[AM05+SOC] GePbSi3C4Sn (P1, no. 1) (remark: doubtful: it includes the strain energy of another functional's geometry): formation energy from the elements = 0.5 eV per atom
[SevenNet-l3i5 (machine-learned potential)] La3GaO (Pm-3m): formation energy from the elements = -1.4 eV per atom
[PET-OMat-S (machine-learned potential)] Sn2Cd3SSe4 (R3m, no. 160): formation energy from the elements = -0.5 eV per atom
[GAM] Sr2LaNbO6 (C2/m, no. 12) (remark: doubtful: it includes the strain energy of another functional's geometry): formation energy from the elements = -2.6 eV per atom
[GGA-PBEsol] Hf3Co (P4/mmm): formation energy from the elements = -0.2 eV per atom
[MS-PBEl] Ge5Pb3C6 (Cm, no. 8) (remark: doubtful: it includes the strain energy of another functional's geometry): formation energy from the elements = 0.7 eV per atom
[PET-OMat-S (machine-learned potential)] Hf4Ta2Nb2Si3Ge (C2): formation energy from the elements = -0.6 eV per atom
[r2SCAN+D3(BJ)-ATM] MgTiZnGa (Pmmm, no. 47): formation energy from the elements = -0.3 eV per atom
[r²SCAN] Rb2HfF4Cl2 (C2/m, no. 12): formation energy from the elements = -3.2 eV per atom
[GGA-PBEsol] AlB4P5 (R3m, no. 160): formation energy from the elements = -0.3 eV per atom
[GGA-PBEsol] K2SCl6 (Fm-3m, no. 225): formation energy from the elements = -1.1 eV per atom
[LDA] ordered Ca2Pd2Zn0.5Hg0.5 (C2/m, no. 12) (remark: doubtful: it includes the strain energy of another functional's geometry): formation energy from the elements = -0.7 eV per atom
[GGA-PBEsol] ordered ZnS0.25Te0.75 (Amm2, no. 38): formation energy from the elements = -0.4 eV per atom
[SOGGA] ordered BiOCl0.5Br0.5 (P4mm, no. 99): formation energy from the elements = -1.3 eV per atom
[MS-PBEl] TaWMo2N4 (Pmm2, no. 25) (remark: doubtful: it includes the strain energy of another functional's geometry): formation energy from the elements = -0.3 eV per atom
[r2SCAN+D3(BJ)-ATM] ordered Ga0.4Sc0.6N (R3m, no. 160) (remark: doubtful: it includes the strain energy of another functional's geometry): formation energy from the elements = -1.3 eV per atom
[r²SCAN] CaIrAs (P-6m2, no. 187): formation energy from the elements = -0.8 eV per atom
[MS1] InAu2Bi (Pm, no. 6): formation energy from the elements = -0.2 eV per atom
[AM05] Ti5HfN6 (P-3m1, no. 164) (remark: doubtful: it includes the strain energy of another functional's geometry): formation energy from the elements = -2.0 eV per atom
[r²SCAN] LiRhGa2 (Fm-3m): formation energy from the elements = -0.6 eV per atom
[LDA] LaCuAu2 (I4/mmm, no. 139): formation energy from the elements = -0.4 eV per atom
[HSE06] MgAgP (P4/nmm, no. 129) (remark: doubtful: it includes the strain energy of another functional's geometry): formation energy from the elements = -0.3 eV per atom
[r²SCAN] CsBeP (P4/nmm, no. 129): formation energy from the elements = -0.4 eV per atom
[LDA] Mn2AlPb (I4mm, no. 107): formation energy from the elements = 0.1 eV per atom